DFT results

TiZr2Lu5N8 [P-3m1] by DFT-r2SCAN -> intermediate principal plasma energy normalized to the largest 1, fraction of incident solar radiation absorbed by a flat surface 62 %, daylight transmittance at a film thickness of 200 nm 0.00 %, LSPR quality factor −ε′/ε″ (λ = 555 nm) 0.00, power reflection coefficient at 555 nm 28 %, reflectivity difference ΔR between polarisations at λ = 555 nm 12 points
Ga3Mg7 [P63mc] by DFT-r2SCAN -> intermediate principal plasma energy normalized to the largest 0.87, fraction of incident solar radiation absorbed by a flat surface 21 %, daylight transmittance at a film thickness of 10 nm 18 %, LSPR quality factor −ε′/ε″ (λ = 300 nm) 2.45, power reflection coefficient at 300 nm 79 %, reflectivity difference ΔR between polarisations at λ = 300 nm 2 points
WC-type tantalum monoarsenide by DFT-r2SCAN -> intermediate principal plasma energy normalized to the largest 0.72, fraction of incident solar radiation absorbed by a flat surface 51 %, daylight transmittance at a film thickness of 10 nm 21 %, LSPR quality factor −ε′/ε″ (λ = 633 nm) 0.00, power reflection coefficient at 633 nm 51 %, reflectivity difference ΔR between polarisations at λ = 633 nm 5 points
oP10-chromium tetraboride by DFT-r2SCAN -> intermediate principal plasma energy normalized to the largest 0.81, fraction of incident solar radiation absorbed by a flat surface 53 %, daylight transmittance at a film thickness of 10 nm 26 %, LSPR quality factor −ε′/ε″ (λ = 350 nm) 0.00, power reflection coefficient at 350 nm 43 %, reflectivity difference ΔR between polarisations at λ = 350 nm 18 points
TaS3 [Pnma] by DFT-r2SCAN -> intermediate principal plasma energy normalized to the largest 0.39, fraction of incident solar radiation absorbed by a flat surface 55 %, daylight transmittance at a film thickness of 10 nm 58 %, LSPR quality factor −ε′/ε″ (λ = 633 nm) 0.00, power reflection coefficient at 633 nm 44 %, reflectivity difference ΔR between polarisations at λ = 633 nm 46 points
SnSF [P213] by DFT-r2SCAN -> intermediate principal plasma energy normalized to the largest 1, fraction of incident solar radiation absorbed by a flat surface 72 %, daylight transmittance at a film thickness of 10 nm 88 %, LSPR quality factor −ε′/ε″ (λ = 633 nm) 0.00, power reflection coefficient at 633 nm 15 %, reflectivity difference ΔR between polarisations at λ = 633 nm 0 points
Fe6SiB2 [Immm] by DFT-r2SCAN -> intermediate principal plasma energy normalized to the largest 0.87, fraction of incident solar radiation absorbed by a flat surface 40 %, daylight transmittance at a film thickness of 10 nm 22 %, LSPR quality factor −ε′/ε″ (λ = 633 nm) 0.04, power reflection coefficient at 633 nm 56 %, reflectivity difference ΔR between polarisations at λ = 633 nm 1 points
Pt3S2 [Cmmm] by r2SCAN+rVV10 -> intermediate principal plasma energy normalized to the largest 0.52, fraction of incident solar radiation absorbed by a flat surface 43 %, daylight transmittance at a film thickness of 10 nm 25 %, LSPR quality factor −ε′/ε″ (λ = 633 nm) 0.12, power reflection coefficient at 633 nm 57 %, reflectivity difference ΔR between polarisations at λ = 633 nm 27 points
Al8Cu11Ni [R-3m] by DFT-r2SCAN -> intermediate principal plasma energy normalized to the largest 1, fraction of incident solar radiation absorbed by a flat surface 34 %, daylight transmittance at a film thickness of 10 nm 18 %, LSPR quality factor −ε′/ε″ (λ = 532 nm) 0.23, power reflection coefficient at 532 nm 59 %, reflectivity difference ΔR between polarisations at λ = 532 nm 0 points
GaBi2I4 [P-421m] by DFT-r2SCAN -> intermediate principal plasma energy normalized to the largest 1, fraction of incident solar radiation absorbed by a flat surface 65 %, daylight transmittance at a film thickness of 200 nm 0.00 %, LSPR quality factor −ε′/ε″ (λ = 555 nm) 0.00, power reflection coefficient at 555 nm 33 %, reflectivity difference ΔR between polarisations at λ = 555 nm 17 points
In13Ni4Th3 [Pm-3n] by DFT-r2SCAN -> intermediate principal plasma energy normalized to the largest 1, fraction of incident solar radiation absorbed by a flat surface 38 %, daylight transmittance at a film thickness of 10 nm 19 %, LSPR quality factor −ε′/ε″ (λ = 633 nm) 0.21, power reflection coefficient at 633 nm 62 %, reflectivity difference ΔR between polarisations at λ = 633 nm 0 points
Pt3Mg3Ge4 [Im-3m] by DFT-r2SCAN -> intermediate principal plasma energy normalized to the largest 1, fraction of incident solar radiation absorbed by a flat surface 37 %, daylight transmittance at a film thickness of 10 nm 21 %, LSPR quality factor −ε′/ε″ (λ = 633 nm) 0.19, power reflection coefficient at 633 nm 56 %, reflectivity difference ΔR between polarisations at λ = 633 nm 0 points